First-principles data

La5Sn3 in P63/mcm, hexagonal; r2SCAN; electrons outside the atoms per formula unit 0.04
Ba3Ni in Cmcm, orthorhombic; r²SCAN+rVV10; electrons outside the atoms per formula unit 0.03
Sr6Si2Bi in Immm, orthorhombic; r2SCAN; electrons outside the atoms per formula unit 1.04
Sc13Ag2 in P-1; r2SCAN; electrons outside the atoms per formula unit 0.99